P42/nmc-phase ZrO₂ whose cation sites are 12.5% Nb and whose anion sites are 6.25% N, stress-free, Zr₂₈Nb₄O₆₀N₄ SQS supercell, one configuration | HSE06 hybrid DFT (remark: the same calculation in r2SCAN+rVV10 missed its lab check; the tetragonal cell is distorted, and is tetragonal only on average) | ε_r^S (static, mean) 38.4 | lowest principal static dielectric constant at constant strain 19.5 | middle principal static relative permittivity at fixed strain 45.8 | highest principal static relative permittivity at constant strain 49.9
t-Hf₀.₅Zr₀.₅O₂:Lu (P42/nmc) with 6.25% Lu on the cation sublattice and 1.56% charge-compensating V_O on the O sublattice, stress-free, Hf₁₅Zr₁₅Lu₂O₆₃ SQS supercell, one configuration | HSE06 hybrid DFT (remark: the same calculation in r2SCAN+rVV10 missed its lab check) | ε_r^S (static, mean) 50.1 | lowest principal static dielectric constant at constant strain 20.2 | middle principal static relative permittivity at fixed strain 58.2 | highest principal static relative permittivity at constant strain 71.9
P21/c Hf₀.₅Zr₀.₅O₂ with 3.12% of the cations replaced by Be, charge-balanced by O vacancies at 1.56% site concentration, coherent with the (001) plane of the polar phase at 0% biaxial strain, in its own most stable orientation, one SQS supercell (Zr₁₆Hf₁₅BeO₆₃) | r2SCAN meta-GGA (remark: not checked against measurements) | ε_r^S (static, mean) 18.6 | static ε_zz at fixed strain, z along the film normal, the long axis along z and the twofold axis normal to z 15.7 | tr(ε_∞)/3 4.65 | lowest principal static dielectric constant at constant strain 15.4 | middle principal static relative permittivity at fixed strain 20.1 | highest principal static relative permittivity at constant strain 20.3
polar orthorhombic (Pca21) ZrO2 with N on 1.56% of the anion sites and F on 1.56% of the anion sites, Zr₃₂O₆₂NF cell at its equilibrium lattice parameters | r2SCAN meta-GGA | ε_r^S (static, mean) 25.5 | ε_a at fixed strain (static, long axis) 21.8 | clamped static relative permittivity along b 27.3 | clamped static relative permittivity along the polar axis c 27.5
polar o-ZrO₂ co-doped on the cation sublattice with Gd (3.12%) and Ta (3.12%), stress-free, Zr₃₀GdTaO₆₄ SQS supercell, one configuration | r2SCAN meta-GGA | ε_r^S (static, mean) 26.2 | ε_a at fixed strain (static, long axis) 22.1 | clamped static relative permittivity along b 28.6 | clamped static relative permittivity along the polar axis c 28.1
TiO₂ in the rutile structure, (110) film clamped to the lattice of RhO2, space group Cmm2, the ideal rutile cell's axes a ≤ b, single domain at 0 K and fixed strain | DFT-LDA (remark: the same calculation in r2SCAN+rVV10 missed its lab check; the cell is polar, so this may be a frozen ferroelectric's response; undoped rutile TiO2 comes out much too soft) | orientationally averaged static dielectric constant 153 | static relative permittivity along the film normal 211 | static k-value in the a direction 156 | b-axis static k value 156 | static dielectric tensor component ε_cc 147
polar orthorhombic (Pca21) HfO2 with Lu on 18.8% of the cation sites and compensating vacancies on 4.69% of the O sites, stress-free, one quasi-random Hf26Lu6O61 cell | DFT (PBEsol) (remark: the polar phase is strongly distorted; a more distorted form of the stress-free polar phase is lower) | ε_r^S (static, mean) 25.1 | ε_a at fixed strain (static, long axis) 21.2 | clamped static relative permittivity along b 25.7 | clamped static relative permittivity along the polar axis c 28.4
Mg-substituted polar orthorhombic HfO₂ with Mg on 3.12% of cation sites and 1.56% of the O sites vacant to compensate it, (111) film, +1% biaxial strain, one Hf₃₁MgO₆₃ SQS | DFT-LDA (remark: not checked against measurements) | ε_r^S (static, mean) 21.8 | ε_⊥ (static, normal to the film plane, fixed strain) 21.4 | tr(ε_∞)/3 5.07 | ε_a at fixed strain (static, long axis) 19.3 | clamped static relative permittivity along b 23.9 | clamped static relative permittivity along the polar axis c 22.2
polar orthorhombic (Pca21) ZrO₂, (101) film, equibiaxial strain +2% (tensile positive) | r2SCAN meta-GGA (remark: not checked against measurements) | ε_r^S (static, mean) 29.0 | ε_⊥ (static, normal to the film plane, fixed strain) 26.4 | tr(ε_∞)/3 5.04 | ε_a at fixed strain (static, long axis) 22.5 | clamped static relative permittivity along b 33.0 | clamped static relative permittivity along the polar axis c 31.5
polar o-ZrO₂ co-doped on the cation sublattice with Gd (12.5%) and Nb (12.5%), stress-free, Zr₂₄Gd₄Nb₄O₆₄ SQS supercell, one configuration | HSE06 hybrid DFT (remark: the polar phase is strongly distorted) | ε_r^S (static, mean) 35.8 | ε_a at fixed strain (static, long axis) 21.8 | clamped static relative permittivity along b 34.6 | clamped static relative permittivity along the polar axis c 50.9
monoclinic (P21/c) Hf0.5Zr0.5O2 with La on 6.25% of the cation sites and compensating vacancies on 1.56% of the O sites, clamped to the polar phase's (111) plane at +2% biaxial strain, in its own lowest orientation, one quasi-random Hf15Zr15La2O63 cell | r2SCAN meta-GGA (remark: not checked against measurements) | ε_r^S (static, mean) 20.9 | static ε^S_33 in the film frame, long axis at ~55° and twofold axis at ~55° to the film normal, normal within the obtuse monoclinic angle 21.4 | tr(ε_∞)/3 4.81 | lowest principal static dielectric constant at constant strain 17.7 | middle principal static relative permittivity at fixed strain 21.7 | highest principal static relative permittivity at constant strain 23.2
(In, V) co-doped rutile TiO₂ with 1 In and 1 V on Ti sites in 8 formula units, stress-free P1 phase, most stable arrangement tested, ideal rutile frame with a ≤ b, single-domain state at fixed strain and 0 K | r2SCAN+rVV10 with PBEsol's Born charges and ε∞ (remark: this method missed its lab check; the cell is polar, so this may be a frozen ferroelectric's response; undoped rutile TiO2 comes out much too soft) | orientationally averaged static dielectric constant 60.5 | static k-value in the a direction 57.9 | b-axis static k value 57.5 | static dielectric tensor component ε_cc 66.2
Ca-substituted polar orthorhombic Hf₀.₅Zr₀.₅O₂ with Ca on 6.25% of cation sites and 3.12% of the O sites vacant to compensate it, (111) film, +2% biaxial strain, one Hf₁₅Zr₁₅Ca₂O₆₂ SQS | DFT (PBEsol) (remark: not checked against measurements) | ε_r^S (static, mean) 27.9 | ε_⊥ (static, normal to the film plane, fixed strain) 28.3 | tr(ε_∞)/3 5.17 | ε_a at fixed strain (static, long axis) 23.4 | clamped static relative permittivity along b 28.8 | clamped static relative permittivity along the polar axis c 31.4
Ta,N-codoped monoclinic ZrO₂ (P21/c) with Ta on 12.5% of cation sites and N on 6.25% of anion sites, stress-free, Zr₂₈Ta₄O₆₀N₄ SQS supercell, one configuration | DFT-LDA | ε_r^S (static, mean) 20.7 | lowest principal static dielectric constant at constant strain 16.7 | middle principal static relative permittivity at fixed strain 22.4 | highest principal static relative permittivity at constant strain 22.9
polar o-ZrO₂ co-doped on the cation sublattice with Ga (6.25%) and Ta (6.25%), stress-free, Zr₂₈Ga₂Ta₂O₆₄ SQS supercell, one configuration | HSE06 hybrid DFT | ε_r^S (static, mean) 26.4 | ε_a at fixed strain (static, long axis) 20.7 | clamped static relative permittivity along b 29.0 | clamped static relative permittivity along the polar axis c 29.6
Bi-substituted polar orthorhombic HfO₂ with Bi on 12.5% of cation sites and 3.12% of the O sites vacant to compensate it, stress-free, Hf₂₈Bi₄O₆₂ SQS supercell, one configuration | r2SCAN+rVV10 | ε_r^S (static, mean) 24.0 | ε_a at fixed strain (static, long axis) 21.4 | clamped static relative permittivity along b 24.7 | clamped static relative permittivity along the polar axis c 25.8